Simulation summary

DFT (PBEsol) gives Ag substituting for Zn in NiZnAl4 [I422] (1 in 4) an a of 6.060 Å, a unit cell dimension c of 4.828 Å, an average distance from the dopant site to its 10 nearest neighbors of 2.581 Å and a change in average atomic volume of 1.413 %.

DFT (PBE) predicts that Sn3SiGe3C [R3m] has a density of 5.330 g/cm^3, a mean nearest-neighbor separation of 2.287 Å, an a of 8.196 Å, a unit cell dimension c of 9.866 Å, an average distance from Ge to its 4 nearest neighbors of 2.598 Å and an average distance from C to its 4 nearest neighbors of 2.242 Å.